Calculated properties

When intermetallic Mg4Rh [Pbam] is calculated with r2SCAN meta-GGA, the σ_abs/V for a small spherical nanoparticle in water at λ = 400–700 nm is 20 μm²/μm³ and the σ_abs/V for a small spherical nanoparticle in water at λ = 700–1350 nm is 5.0 μm²/μm³. When Ni6SnSb (nickel tin antimonide) [P4/mmm] is calculated with r2SCAN meta-GGA, the σ_abs/V for a small spherical nanoparticle in water at λ = 400–700 nm is 21 μm²/μm³ and the σ_abs/V for a small spherical nanoparticle in water at λ = 700–1350 nm is 2.9 μm²/μm³. We ran r2SCAN meta-GGA on intermetallic Au2TiSn [P4/mmm] and found that its σ_abs/V for a small spherical nanoparticle in water at λ = 400–700 nm is 12 μm²/μm³ and its σ_abs/V for a small spherical nanoparticle in water at λ = 700–1350 nm is 4.8 μm²/μm³. When intermetallic Sc4Ag3Ga [R-3m] is calculated with r2SCAN meta-GGA, the σ_abs/V for a small spherical nanoparticle in water at λ = 400–700 nm is 22 μm²/μm³ and the σ_abs/V for a small spherical nanoparticle in water at λ = 700–1350 nm is 11 μm²/μm³.